DFT results

According to r²SCAN, an O atom (bonded to 1 Ga and 3 Zn; 2.59 Å from the defect) at an O vacancy holding one H (charge -1; as H on metal; the missing O was bonded to 1 In and 2 Zn; nearest metals Zn at 1.2 Å, In at 1.8 Å, Zn at 2.0 Å, Zn at 3.2 Å and Zn at 3.3 Å) in amorphous 2:1:3 indium-gallium-zinc oxide (remark: such values missed their lab check; a learned potential made the glass; it may ionize in a larger cell; metals trap two of the electrons, and in HSE06 such forms are almost never as stable as charge +1) has a ¹⁷O QCC (C_Q) of -2.29 MHz and an EFG asymmetry parameter η of 0.62. According to HISS, a vacancy on the Si site with added H near the Si3N4/Si(001) interface (distance from interface 1 into the Si: 1.2 Å) (remark: one site in one model; includes a wider rearrangement of the stack; its rebonding leaves an atom further out short of a bond; not checked against measurements) has a BE relative to gas-phase atomic H (EF − EV = 0 in Si, positive = favorable binding) of 3.44 eV. At the r²SCAN+rVV10 level, the reaction GaCl(g) → GaCl* (adsorption of a growth species) on β phase of the c(4×4) reconstruction of clean AlAs(001) (slab area 1.28 nm² per cell) (remark: a bond of the slab itself opens; its k-points omit Γ, so the gap may be too wide) shows a calculated slab band gap including surface states, before adsorption of 1.18 eV and a calculated gap between the highest occupied and lowest unoccupied levels of the slab with the molecule adsorbed of 0.77 eV. According to BEEF-vdW on rev-vdW-DF2 geometries, an ordered monolayer of the carboxylic acid C7HF5O2 (R-COOH → RCOO* + H*, R = pentafluorophenyl, H* on a surface anion) on adsorbate-free α-Al2O3(0001) (remark: this kind of calculation missed its lab check; at one density or more, a surface atom has sunk, which raises the work function, and another form may be as low) has a most stable coverage by energy per molecule (among 2.04, 2.56 and 3.41) of 2.04 molecules/nm². At the PBEsol on HSE06 geometries level, the P–Mn complex (P(N)–Mn(Ga)) in wurtzite gallium nitride (charge +2, spin 1, about C3v symmetry, nucleus: Ga with 4 N at 1.92 to 2.04 Å, 3.25 Å from the atom with the most spin, mean of 6 alike) (remark: the isotropic part lacks core polarization) shows a ⁶⁹Ga isotropic hyperfine coupling of 19.2 MHz and a b(⁶⁹Ga) (axial hf term, A∥ = a + 2b) of 1.37 MHz. According to RPBE on r²SCAN geometries, one impact of a neutral 25 eV Ar atom on Si(100)-(2×1) where each dimer bears one OH on one atom and one H on the other, the OH all on the same side of the row (incident along the normal, aimed at a point 0.1 Å from the highest Si atom, on a line that passes 0.97 Å from H 2.0 Å above the top and 0.73 Å from O 1.5 Å above the top, slab at 0 K, at the moment of the greatest force on the projectile) (remark: not checked against measurements; one trajectory, not a mean) has a potential energy relative to the slab at rest and the projectile at infinity of 7.41 eV. According to PBEsol on HSE06 geometries, Ba on Hf's site next to F on O's site in monoclinic HfO2 in P21/c (charge 0, spin 1/2, on the O site with 3 Hf at a mean 2.08 Å, about C1 symmetry, nucleus: Hf with 7 O at 2.00 to 2.76 Å, 2.76 Å from the atom with the most spin) (remark: this charge is never the stable one) has a Voronoi spin population of the atom of -0.006 electrons. According to PBEsol on r²SCAN geometries, the recoil ejection of F from the surface of initially bare Al(111), then modified (added F: 10.9 per nm²) (kick along the outward normal to the F atom, which has 1 F-Al bond to the surface and is outermost, 0.83 nm² cell at 0 K) (remark: the same calculation in r2SCAN missed its lab check on differences between elements' cohesive energies) has an energy cost of removing a neutral fluorine atom with all atomic positions fixed of 7.24 eV.